We ran r²SCAN on PrRu4P12 (Im-3) and found that its root-mean-square Fermi velocity is 2.19 10⁵ m/s. When tetragonal BaAcH4 (P4/mmm) is calculated with r²SCAN, the root-mean-square Fermi velocity is 5.20 10⁵ m/s, the plasma frequency along a is 3.37 eV, the plasma frequency along b is 3.37 eV and the plasma frequency along c is 3.31 eV. We ran r²SCAN on orthorhombic Sc3As2Se (Immm) and found that its root-mean-square Fermi velocity is 6.40 10⁵ m/s, its plasma frequency along a is 3.69 eV, its plasma frequency along b is 4.28 eV and its plasma frequency along c is 3.97 eV. When rhombohedral SbTe4 (R-3m) is calculated with r²SCAN, the root-mean-square Fermi velocity is 11.47 10⁵ m/s, the plasma frequency along a is 7.82 eV, the plasma frequency along b is 7.82 eV and the plasma frequency along c is 6.73 eV. When trigonal KBaSnNb3O9 (P3m1) is calculated with r²SCAN, the root-mean-square Fermi velocity is 5.23 10⁵ m/s. When rhombohedral Mo3Te3I (R-3) is calculated with r²SCAN, the root-mean-square Fermi velocity is 1.88 10⁵ m/s, the plasma frequency along a is 1.11 eV, the plasma frequency along b is 1.11 eV and the plasma frequency along c is 1.28 eV. When monoclinic BaCaN4 (C2/m) is calculated with r²SCAN, the root-mean-square Fermi velocity is 2.02 10⁵ m/s, the plasma frequency along a is 0.73 eV, the plasma frequency along b is 0.49 eV and the plasma frequency along c is 0.73 eV. When tetragonal CsNi2P2 (I4/mmm) is calculated with r²SCAN, the root-mean-square Fermi velocity is 6.41 10⁵ m/s, the plasma frequency along a is 5.68 eV, the plasma frequency along b is 5.68 eV, the plasma frequency along c is 1.12 eV and the ratio of the middle to the lowest plasma frequency is 5.1. We ran r²SCAN on cubic Li4RuBe12Al12 (I-43m) and found that its root-mean-square Fermi velocity is 5.15 10⁵ m/s, its plasma frequency along a is 4.05 eV, its plasma frequency along b is 4.05 eV and its plasma frequency along c is 4.05 eV. We ran r²SCAN on cubic Ti3Cu3O (Fd-3m) and found that its root-mean-square Fermi velocity is 2.34 10⁵ m/s, its plasma frequency along a is 2.63 eV, its plasma frequency along b is 2.63 eV and its plasma frequency along c is 2.63 eV. When Pt2Ga2Al (P3m1) is calculated with r²SCAN, the root-mean-square Fermi velocity is 10.78 10⁵ m/s, the plasma frequency along a is 6.17 eV, the plasma frequency along b is 6.17 eV and the plasma frequency along c is 4.08 eV. We ran r²SCAN on ReMnB2 (Amm2) and found that its root-mean-square Fermi velocity is 4.06 10⁵ m/s, its plasma frequency along a is 4.01 eV, its plasma frequency along b is 3.80 eV and its plasma frequency along c is 3.89 eV. When ScHf3C4 (R-3m) is calculated with r²SCAN, the root-mean-square Fermi velocity is 5.84 10⁵ m/s, the plasma frequency along a is 4.76 eV, the plasma frequency along b is 4.76 eV and the plasma frequency along c is 3.68 eV. When rhombohedral MgAu4Zn3 (R-3m) is calculated with r²SCAN, the root-mean-square Fermi velocity is 13.90 10⁵ m/s. We ran r²SCAN on tetragonal Mo2S (P4/nmm) and found that its root-mean-square Fermi velocity is 4.89 10⁵ m/s. We ran r²SCAN on rhombohedral Ti4Rh3 (R-3) and found that its root-mean-square Fermi velocity is 2.33 10⁵ m/s, its plasma frequency along a is 2.61 eV, its plasma frequency along b is 2.61 eV and its plasma frequency along c is 3.36 eV. When RuRhAl4 (P4/mmm) is calculated with r²SCAN, the root-mean-square Fermi velocity is 3.35 10⁵ m/s, the plasma frequency along a is 2.48 eV, the plasma frequency along b is 2.48 eV and the plasma frequency along c is 2.40 eV. When monoclinic Cu2Te (C2/m) is calculated with r²SCAN, the root-mean-square Fermi velocity is 5.77 10⁵ m/s, the plasma frequency along a is 3.13 eV, the plasma frequency along b is 4.21 eV and the plasma frequency along c is 1.68 eV. When hexagonal BaNb3S6 (P-62m) is calculated with r²SCAN, the root-mean-square Fermi velocity is 3.29 10⁵ m/s, the plasma frequency along a is 2.40 eV, the plasma frequency along b is 2.40 eV and the plasma frequency along c is 0.54 eV. When cubic Ca3SnBr3 (Pm-3m) is calculated with r²SCAN, the root-mean-square Fermi velocity is 3.39 10⁵ m/s, the plasma frequency along a is 2.29 eV, the plasma frequency along b is 2.29 eV and the plasma frequency along c is 2.29 eV. We ran r²SCAN on SnP (I4mm) and found that its root-mean-square Fermi velocity is 13.88 10⁵ m/s, its plasma frequency along a is 8.84 eV, its plasma frequency along b is 8.84 eV and its plasma frequency along c is 2.86 eV. We ran r²SCAN on rhombohedral CoTiSe (R3m) and found that its root-mean-square Fermi velocity is 1.64 10⁵ m/s, its plasma frequency along a is 0.94 eV, its plasma frequency along b is 0.94 eV and its plasma frequency along c is 1.33 eV. We ran r²SCAN on tetragonal Au5HgSi (P4/mmm) and found that its root-mean-square Fermi velocity is 10.68 10⁵ m/s, its plasma frequency along a is 7.16 eV, its plasma frequency along b is 7.16 eV and its plasma frequency along c is 7.22 eV. When Cu4Zn3Ga (R-3m) is calculated with r²SCAN, the root-mean-square Fermi velocity is 13.50 10⁵ m/s, the plasma frequency along a is 9.05 eV, the plasma frequency along b is 9.05 eV and the plasma frequency along c is 8.56 eV. We ran r²SCAN on Sn3Sb4 (R-3m) and found that its root-mean-square Fermi velocity is 8.11 10⁵ m/s, its plasma frequency along a is 4.39 eV, its plasma frequency along b is 4.39 eV and its plasma frequency along c is 4.65 eV. We ran r²SCAN on rhombohedral Cu2In3Sn (R3m) and found that its root-mean-square Fermi velocity is 11.82 10⁵ m/s, its plasma frequency along a is 7.56 eV, its plasma frequency along b is 7.56 eV and its plasma frequency along c is 7.60 eV. When trigonal Cu5Te4 (P3m1) is calculated with r²SCAN, the root-mean-square Fermi velocity is 5.42 10⁵ m/s, the plasma frequency along a is 3.30 eV, the plasma frequency along b is 3.30 eV and the plasma frequency along c is 1.91 eV. When ScTiN2 (R-3m) is calculated with r²SCAN, the root-mean-square Fermi velocity is 6.19 10⁵ m/s, the plasma frequency along a is 5.72 eV, the plasma frequency along b is 5.72 eV and the plasma frequency along c is 5.56 eV. When monoclinic Ir4Si3As (Pm) is calculated with r²SCAN, the root-mean-square Fermi velocity is 5.62 10⁵ m/s, the plasma frequency along a is 2.21 eV, the plasma frequency along b is 5.53 eV and the plasma frequency along c is 2.88 eV. When Sc3ZrN4 (Cmmm) is calculated with r²SCAN, the root-mean-square Fermi velocity is 8.61 10⁵ m/s, the plasma frequency along a is 5.12 eV, the plasma frequency along b is 4.91 eV and the plasma frequency along c is 5.14 eV. When cubic Ta2WTc (Fm-3m) is calculated with r²SCAN, the root-mean-square Fermi velocity is 7.55 10⁵ m/s. When A15 Ti3Sb is calculated with r²SCAN, the root-mean-square Fermi velocity is 3.18 10⁵ m/s, the plasma frequency along a is 2.90 eV, the plasma frequency along b is 2.90 eV and the plasma frequency along c is 2.90 eV.